First-principles data

CH2CH2I adsorbed on Ru(0001) precovered with 2.9 tmm per nm², 1.02 nm² cell, tmm: trimethylenemethane by rev-vdW-DF2 (remark: an adsorbed state may be short-lived) => d_min(C–Ru), adsorbate C to surface Ru 2.22 Å, d_min(H–Ru), adsorbate H to surface Ru 1.93 Å, max. C-H bond length (adsorbate) 1.16 Å, d_C–C of the adsorbed species 1.49 Å, d_C–I of the adsorbed species 2.28 Å